Computed values

Pd$_{12}$PtCuVTa in No. 71 / r2SCAN+SOC (remark: doubtful: it includes the strain energy of another functional's geometry) / ΔH$_{mix}$ relative to V$_2$CuPtPd$_{12}$ (I4/mmm) and Ta$_2$CuPtPd$_{12}$ (I4/mmm): 1.393 meV atom⁻¹